Simulation summary

Compound	Space group	System	Method	Remark	Total magnetic moment per atom [μB/atom]
orthorhombic Fe3MnPd2Pt2	No. 47	-	LAK	-	1.8
Hf2NbTiO8	P-42m	-	r2SCAN meta-GGA	-	0.1
orthorhombic CrF5In2	No. 63	-	r2SCAN meta-GGA	-	0.0
Fe2Co3Ni3	P4mm	+3% biaxial strain in the (110) plane	DFT (PBEsol)	-	1.5
V3O4	Fd-3m	-2.4% biaxial strain in the (001) plane	AM05	-	0.9
rhombohedral Bi2FeO6Sc	No. 146	+2% (0001) biaxial strain, out-of-plane dimension fixed	DFT (PBE)	-	0.5
monoclinic Co3Cu2	No. 12	-	AM05	-	0.9
tetragonal FeGa8Lu2	No. 123	-	DFT (PBE)	-	0.0
trigonal Cu2O4SnZn	No. 164	-	DFT-LDA	-	0.0
cubic FeO6Sr2Ti	No. 225	+3% strain applied along the [110] axis	vdW-DF2	doubtful	0.4
Co3Au3Sn2	R-3m	-	vdW-DF-cx	-	0.4
tetragonal CoO2SeSr	No. 123	-	DFT (PBE)	-	0.0
MnS	P63/mmc	-2.4% uniaxial strain along [11-20]	SCAN	-	0.0
orthorhombic CoK2O4Ti	No. 25	under 12 GPa pressure	DFT (PBEsol)	doubtful	0.0
trigonal N2VZr	No. 164	-	RPBE	-	0.3
Ba2CrVO6	Fm-3m	-	r2SCAN meta-GGA	-	0.0